Simulation summary

formula	space group	case	functional	VBM depth below vacuum [eV]
BPC2	P2221	(110) surface, 5.7 Å film	GGA-PBEsol	4.79
Hf2SSe3	Pm	sheet, 2 layers	rev-vdW-DF2	5.75